Computed values

1. (100)-oriented aluminum with 3.1 × 10¹⁴ fluorine atoms/cm² added to its bare surface, recoil ejection of F from the surface, kick along the outward normal to the F atom, which has 1 F-Al bond to the surface and is outermost, 1.27 nm² cell at 0 K: DFT-r2SCAN F–Al distance (bond to the surface, before recoil) 1.63 Å, pre-recoil Bader charge QB of the F that receives the kick -0.83 e, mean Bader charge on the bonded Al neighbors before the kick 2.52 e
2. β-Si3N4(0001) with 6.0 OH and 6.0 NH per nm², ordered monolayer of the silanetriol C11H27NO3Si (O-H* + R-Si(OH)3 → O-Si(OH)2R* + H2O, R = 11-aminoundecyl): r2SCAN+rVV10 on rev-vdW-DF2 geometries (remark: this kind of calculation missed its lab check; the silanes aren't cross-linked) preferred areal density based on per-molecule energy (2 versus 4) 2.00 molecules/nm²
3. copper (Cu) (space group Fm3̄m), Mo randomly substituted for Cu, 2.9 per 100 lattice sites, begun with parallel moments: LDA on PBEsol geometries (remark: relaxed without spin) average magnitude of the atomic magnetic moments 0.00 Bohr magnetons, largest absolute magnetic moment on any atom 0.00 Bohr magnetons
4. gas-phase dissociative ionization e⁻ + Cu(nacnac)(NCMe) → Cu(NCMe) + nacnac⁺ (rearranged) + 2 e⁻, NCMe: acetonitrile, nacnac: N,N'-dimethyl-2,4-pentanediiminato: B2GP-PLYP-D3(BJ)//ωB97X-D3(BJ) (remark: not checked against measurements) thermochemical threshold at 0 K 8.74 eV
5. second intermediate in the aqueous cleavage of the Si-O bond of Si(NH2)(OH)2-OSiH3 (a cluster model of silicon oxynitride) by HO2⁻ (keeping its O-O bond), 3 further explicit waters, etchant at 1 mol/L, associative path; at this point: adduct: ωB97M-V/SMD//B3LYP-D4 bond order (Wiberg) of the Si–O linkage to the departing fragment 0.64, central Si atomic charge (IAO) 1.85 e, intrinsic atomic orbital (IAO) charge of the departing oxygen -1.03 e
6. indium gallium zinc oxide (InGaZnO₄) (space group P2/m), Zn_Ga-Hf_In associate, Ga and Zn ordered in rows, charge +1, spin 1/2, on the In site with 6 O at a mean 2.19 Å, about Cs symmetry, nucleus: Zn with 4 O at 1.96 to 1.99 Å, part of the defect, 2.64 Å from the atom with the most spin: PBEsol on HSE06 geometries (remark: not a gapped ground state in this method) ⁶⁷Zn quadrupolar coupling constant CQ 4.51 MHz, site spin magnetisation (Voronoi-cell integration) 0.017 electrons
7. amorphous SiO₂ surface bearing 4.1 OH per square nanometer, etch step (*O)2SiF2 + Cl2(g) → (*O)SiClF2 + *OCl (Cl2 breaking the Si-O back bond; once the site has reacted with 1 HF), at the Si that starts bonded to F at 1.57, F at 1.58, O at 1.60 and O at 1.61 Å, whose 1.60 Å bond breaks, 1.45 nm² cell: r2SCAN+rVV10 (remark: this method missed its lab check on barriers; a higher saddle may lie on the way; a lower path may exist; a spin crossing wasn't calculated; one patch of a glass that a learned potential made; one site of one small amorphous model; the surface is metastable, as it has a lower form) activation energy from the adsorbed state 3.13 eV, transition-state energy relative to the separated reactants 2.66 eV, back-reaction barrier 1.54 eV, overall activation energy (maximum energy increase from any state to any subsequent state) 3.13 eV
8. aluminium nitride (AlN), v_Al-Ge_Al associate, charge -1, spin 1/2, about Cs symmetry, nucleus: Ge with 4 N at 1.79 to 1.91 Å, part of the defect, 4.9 Å from the atom with the most spin: PBEsol on HSE06 geometries (remark: the isotropic part lacks core polarization) isotropic ⁷³Ge hyperfine constant -0.24 MHz, uniaxial part (A∥ − A_iso)/2 of the Ge-73 hyperfine tensor -0.06 MHz
9. hydroxylated wurtzite ZnO(0001), with 5.6 bridging OH per nm², band of the Zn-O stretch of OH bonded to Zn (one mode per cell) at the reacting site after the step O-H* + HfCl4 → O-HfCl3* + HCl, 1.1 nm² cell: rev-vdW-DF2 (remark: the slab has an unscreened polarization field; the product may have lower forms) mean length of the bonds involved in the stretch 1.934 Å
10. monoclinic zirconium oxide, Hf_Zr-C_O associate, charge -1, spin 1/2, on the O site with 4 Zr at a mean 2.21 Å, about C1 symmetry, nucleus: Zr with 6 O at 2.05 to 2.31 Å and 1 C at 2.27 Å, 2.27 Å from the atom with the most spin: PBEsol on HSE06 geometries (remark: this charge is never the stable one; the isotropic part is numerically unsure by about 3 MHz; the isotropic part lacks core polarization) isotropic ⁹¹Zr HFCC -66.3 MHz
11. otherwise H-terminated Si(110), gain peak (mostly the Si-H stretch of SiH bonded to three Si; the higher in wavenumber of 2 such) in the infrared difference spectrum (after less before, reacting groups only, field normal to the surface, 20 cm-1 line width) of the step BH3(g) → BH2* + H* (at two bonded surface atoms (bare Si and bare Si)), 1.3 nm² cell: r2SCAN+rVV10 (remark: not checked against measurements; the product may have lower forms) integrated absorption intensity A gained per cell, as for one IR line of equal height 7.0 km/mol
12. SiH₂N(CH₃)₂* dissociating to N(CH₃)₂* + SiH₂* on Mo/Si-terminated tetragonal MoSi₂ (110): RPBE//rev-vdW-DF2 (remark: not checked against measurements) reaction energy for separately adsorbed reactants and products -0.05 eV
13. interfacial Nb at coincident Ru(0001)/3C-SiC(111) (Si-terminated), one solute atom per 0.76 nm², matched at 4:3 surface cells, rotated by 30°, SiC strained by 1.4% and 1.4%: DFT-PBEsol (remark: not checked against measurements; an idealized interface, with no sites tried inside the SiC) E_seg,min (from a bulk Ru substitutional site, negative if bound) -1.02 eV
14. bilayer of H-MoSTe (S-Mo-Te from the bottom) on H-MoSTe (Te-Mo-S from the bottom) sliding from AbA BcB to AbA CaC stacking, sites lettered from the bottom, anions in capitals: HSE06-D3(BJ) on r2SCAN+rVV10 geometries (remark: not checked against measurements) change in the electrostatic potential jump, upper minus lower vacuum 149.9 mV, magnitude of ΔP_2D/2 on switching (out-of-plane dipole per unit area) 0.663 pC/m
15. indium(III) arsenide (InAs), point defect W_In, charge +1, 2 unpaired electrons, no free-carrier scattering, 1e20 defects/cm³: PBEsol (partly with r2SCAN force constants) + T-matrix and Boltzmann transport (remark: the same calculation in r2SCAN missed its lab check on dopants that give free carriers; leaves out scattering by the defect's spin or reorientation; the host's gap nearly or wholly closes in this functional) average phonon-defect scattering rate at 0.5 THz due to the mass difference only 0.032 ns⁻¹, average phonon-defect scattering rate at 1 THz due to the mass difference only 1.9 ns⁻¹, average phonon-defect scattering rate at 1.5 THz due to the mass difference only 13 ns⁻¹, average phonon-defect scattering rate at 2 THz due to the mass difference only 8.0 ns⁻¹
16. pseudomorphic Si0.5Ge0.5 on Si(001), Ge atom (bonded to 2 Ge at 2.46 Å and 1 Si at 2.46 Å; 3.6 Å from the defect's centre; 4.7 Å into the Si0.5Ge0.5 from the interface) at a Si vacancy (charge -2; 2.1 Å into the Si0.5Ge0.5 from the interface) in a stack: DFT-HSE06 (remark: one small model of the interface) q_IAO(Ge) in the ground state -0.17 e
17. ordered Hf₀.₅Zr₀.₅O₂ (space group Pc), Y_Hf-Al_Zr associate, polar orthorhombic phase, Hf and Zr in alternate (001) planes, charge -1, spin 1/2, about C1 symmetry, nucleus: O with 1 Al at 2.00 Å, 1 Zr at 2.06 Å and 1 Hf at 2.17 Å, 2.47 Å from the atom with the most spin: DFT-HSE06 (remark: this charge is never the stable one) isotropic hyperfine interaction with the oxygen-17 nucleus -22.4 MHz, ¹⁷O anisotropic hfi parameter (A∥ − a)/2 -16.5 MHz, ¹⁷O nuclear quadrupole coupling e²Qq/h -1.45 MHz, η 0.60, site spin magnetisation (Voronoi-cell integration) 0.096 electrons, s-projected spin magnetization within the atom's PAW sphere 0.003 electrons
18. amorphous gallium-zinc oxide (1:2 Ga:Zn), O atom (bonded to 1 Ga and 3 Zn; 3.44 Å from the defect) at an O vacancy holding one H (charge +1; as H on metal; the missing O was bonded to 4 Zn; nearest metals Zn at 1.7 Å, Zn at 2.0 Å, Zn at 2.2 Å, Zn at 2.7 Å and Zn at 3.2 Å): DFT-r2SCAN (remark: not checked against measurements; a learned potential made the glass; without the cell's charged background, about 0.2 eV higher per unit of positive charge; with the core hole its sign may differ) initial-state O 1s core-level shift (CLS) from the mean O binding energy in the defect-free film 0.26 eV, O 1s binding energy shift without final-state effects, relative to the same atom in the absence of the defect -0.05 eV
19. hydroxylated MgO(111), with 13.1 bridging OH per nm², Cl atom (bonded to Mo; one of 2 alike) of intact adsorbed MoO2Cl2, coverage 1.09 per nm²: r2SCAN ΔSCF on r2SCAN+rVV10 geometries (remark: not checked against measurements; a bond of the surface opens) initial-state contribution to the Cl 2p3/2 core-level shift relative to Cl bonded to Mo in gas-phase MoO₂Cl₂ -3.66 eV
20. gas-phase reaction Cu(iPr-fmd) → Cu + iPr-fmd, iPr-fmd: N,N'-diisopropylformamidinato: a collision-limit estimate on CCSD(T)//PBE0-D3(BJ) (remark: not checked against measurements; the program warned about an electronic state) log10(k∞,max/s⁻¹) at 200 °C -14.9, log10(k∞,max/s⁻¹) at 300 °C -9.2, log10(k∞,max/s⁻¹) at 400 °C -5.3
21. bare θ-TaN(0001), ending in Ta, recoil ejection of N from the surface, kick along the outward normal to the N atom, which has 6 N-Ta bonds to the surface and lies 1.47 Å below the highest atom, 0.89 nm² cell at 0 K, one trajectory after a recoil of 11.13 eV: r2SCAN molecular dynamics ΔE_pot(t = 38.28 fs) 6.71 eV, ΔE_pot(t = 45.78 fs) 8.28 eV, ΔE_pot(t = 57.66 fs) 9.31 eV, ΔE_pot(t = 72.64 fs) 9.94 eV, ΔE_pot(t = 86.63 fs) 10.17 eV
22. amorphous In2O3, In atom (bonded to 6 O; 3.41 Å from the defect) at an O vacancy (charge 0; the missing O was bonded to 4 In; nearest metals In at 2.0 Å, In at 2.1 Å, In at 2.3 Å, In at 2.8 Å and In at 3.4 Å): HSE06 on r2SCAN geometries (remark: such values missed their lab check, which had only other elements; a learned potential made the glass; the structure isn't a minimum in HSE06; it may ionize in a larger cell) C_Q (e²qQ/h) of ¹¹⁵In -188 MHz
23. RuCl₂(CO)₃* → RuCl(CO)₃* + Cl* over Al-terminated RuAl(100) in the presence of 5.6 CH₃ per nm², 1.07 nm² cell: rev-vdW-DF2 (remark: the layer rearranges into a higher form than its reference, and a lower one may exist) Ru-Cl bond length in the transition state (breaking bond) 3.06 Å, magnitude of the imaginary frequency at the transition state in the rigid-slab approximation 68 cm^-1, net Bader charge on the adsorbate in the activated complex -2.42 e, zero-point energy contribution to the forward activation barrier -0.03 eV
24. near-interface V_Ge in a SiO₂/Si₀.₇₅Ge₀.₂₅(110) stack (Si₀.₇₅Ge₀.₂₅ strained to the Si lattice), 6.8 Å into the Si0.75Ge0.25 from interface 1, at a site bonded to 1 Ge + 3 Si: DFT-HSE06 (remark: one site in one model; shallow levels aren't counted; a nearby site is lower; a lower state of another sort isn't counted) energetically favoured charge state with EF at the top of the Si₀.₇₅Ge₀.₂₅ valence band 0.00 e, stable charge state for the Fermi level at the Si₀.₇₅Ge₀.₂₅ conduction band minimum -2 e